Computed values

Calculations on CdZnSeS in I212121 with r2SCAN+rVV10 yield a volume of 23.6 A^3/atom.
Calculations on the (0001) facet of Pt₂In₃ in No. 164 with r2SCAN yield a work function Φ of 4.14 eV.